{"formula": "AcIF2", "sg": "R-3m, No. 166", "xc": "PBEsol", "ΔEf [eV per atom]": -3.37}
{"formula": "marcasite-type FeSe2", "sg": "Pnnm, No. 58", "xc": "HSE06", "calculated smallest valence-to-conduction band separation at the same k-point [eV]": 2.20}
{"formula": "AlRhO3 (aluminum rhodium oxide)", "sg": "R3m, No. 160", "xc": "r2SCAN", "crystal density [g/cm^3]": 6.01, "energy above the convex hull of competing phases [meV per atom]": 0, "atomisation energy per atom [eV per atom]": 5.61}
{"formula": "MgBCH", "sg": "Pca21", "xc": "r2SCAN", "crystal density [g/cm^3]": 2.09, "energy above the convex hull of competing phases [meV per atom]": 20, "atomisation energy per atom [eV per atom]": 4.68}